Computed values

Q: What does r2SCAN+rVV10 give for Tl3Sc3PaS8 [#166]?
A: The energy above the convex hull is 38 meV atom⁻¹, the cohesive energy Ec is 5.05 eV per atom, the mass density is 5.45 g cm⁻³ and the ΔEf with SOC is -1.605 eV per atom.

Q: What does r2SCAN meta-GGA give for lanthanum hydroxycarbonate (La(CO3)(OH)) [#19]?
A: The energy above the convex hull is 0.0 meV atom⁻¹, the cohesive energy Ec is 5.96 eV per atom and the mass density is 4.46 g cm⁻³.